HfCrCo [No. 38], Fe replacing Co (next to 2 Co, 4 Cr and 6 Hf), 1-in-12 replacement / vdW-DF-C09 / density of states within about 0.4 eV of the Fermi energy 1.110 states/eV per atom
Sr5In3 [No. 69], Cd replacing In (site 1 of 3), 1-in-12 replacement / HISS / density of states within about 0.4 eV of the Fermi energy 0.789 states/eV per atom
WRu2 [No. 141] / WC / density of states within about 0.4 eV of the Fermi energy 0.816 states/eV per atom
Ta2MoZnGa [Pmc21] / DFT (r2SCAN) / density of states within about 0.4 eV of the Fermi energy 0.340 states/eV per atom
ZnLaSn [I4/mmm] / DFT (LDA) (remark: doubtful) / density of states within about 0.4 eV of the Fermi energy 0.584 states/eV per atom
PdCu3Ag5 [No. 44] / optB86b-vdW / density of states within about 0.4 eV of the Fermi energy 0.272 states/eV per atom
A15 Nb3Ir, Co replacing Ir, 1-in-8 replacement / hybrid DFT (HSE06) / density of states within about 0.4 eV of the Fermi energy 0.516 states/eV per atom
Ag5Pb2O6 [No. 162] / hybrid DFT (HSE06) / density of states within about 0.4 eV of the Fermi energy 0.080 states/eV per atom
InAl3B4As8 [No. 8], C replacing As (site 7 of 8), 1-in-24 replacement / hybrid DFT (HSE06) / density of states within about 0.4 eV of the Fermi energy 0.076 states/eV per atom
BaPd5 [No. 191] / hybrid DFT (HSE06) / density of states within about 0.4 eV of the Fermi energy 0.632 states/eV per atom
CaPt2GeSi [No. 129] / r2SCAN+SOC / density of states within about 0.4 eV of the Fermi energy 0.426 states/eV per atom
BaBi3 [No. 221], Si replacing Bi, 1-in-24 replacement / r2SCAN+SOC (remark: doubtful) / density of states within about 0.4 eV of the Fermi energy 0.632 states/eV per atom
La6In2NO [No. 225], neutral La vacancy, 40 atoms/cell / DFT (r2SCAN) / density of states within about 0.4 eV of the Fermi energy 0.578 states/eV per atom
YSc2InN [No. 123], neutral antisite Y on the Sc sublattice, 30 atoms/cell / vdW-DF3-opt2 / density of states within about 0.4 eV of the Fermi energy 0.478 states/eV per atom
Ti3FeAl3Si2 [No. 189], vanadium replacing Ti, 11.1% V substitution / hybrid DFT (HSE06) (remark: doubtful: the average over energy may be far from the value at the Fermi level itself, and can even change the other way) / density of states within about 0.4 eV of the Fermi energy 0.468 states/eV per atom
Sn5Ge7 [P3] / revTPSS / density of states within about 0.4 eV of the Fermi energy 0.117 states/eV per atom